compound  system  method  remark  result
ferroelectric orthorhombic hafnium(IV) oxide  pair made of hydrogen in an interstitial position and a scandium substitutional on hafnium, charge -2, C1 symmetry, local vibrational mode: the 2nd highest of 3  RPBE at r2SCAN's lattice  -  ω_harm 1347 cm-1
pristine (0001) face of beta-Si3N4  band of the C-H stretch of CH3 bonded to two Si (the 2nd highest in wavenumber of 3 such; one mode per cell) at the reacting site after the step SiMe3(NMe2) → SiMe3* + NMe2*, 1.5 nm² supercell  r2SCAN+rVV10  such values missed their lab check in r2SCAN+rVV10; the product may have lower forms  harmonic vibrational wavenumber ν̃ 2998 cm-1; fundamental frequency in the Morse oscillator model 2785 cm-1; vibrational wavenumber in the harmonic approximation with hydrogen exchanged for deuterium 2205 cm-1
alpha-cristobalite SiO2 (101) surface carrying 4.9 × 10¹⁴ single silanols/cm²  band of the O-H stretch of hydrogen-bonded OH bonded to Si (mixed with the O-H stretch of weakly hydrogen-bonded OH bonded to Hf and Si; the higher in wavenumber of 2 such; one mode per cell) at the reacting site after the step O-HfCl3* + glycol → O-HfCl2(OCH2CH2OH)* + HCl (earlier: HfCl4 binds at O-H and loses Cl as HCl), 1.6 nm² supercell  DFT-PBEsol  such values missed their lab check in r2SCAN+rVV10; another conformer than in r2SCAN+rVV10; the product may have lower forms  harmonic vibrational wavenumber ν̃ 3423 cm-1
Ru(0001) covered by a quarter monolayer of hcp-hollow O in a (2×2) structure  band of the symmetric N-C stretch of CH3 bonded to N (one mode per cell) at the reacting site after the step SiMe3(NMe2) → SiMe3* + NMe2*, 1.0 nm² supercell  r2SCAN+rVV10  such values missed their lab check in r2SCAN+rVV10; the product may have lower forms  harmonic vibrational wavenumber ν̃ 919 cm-1